First-principles data

When BaSr3O8 (space group Pmm2) (+1.12% shear strain between [001] and [100]) is calculated with PBEsol, the median of the optical transition energies is 9.351 eV, the E(ε) − E(0) is 0.243 meV per atom and the shear stress τ is 0.395 GPa. We ran PET-OMat-S (machine-learned potential) on Sn2C5Si (space group Pmm2) and found that its lowest Γ-point phonon frequency excluding acoustic modes (imaginary reported as negative) is -624.4 1/cm.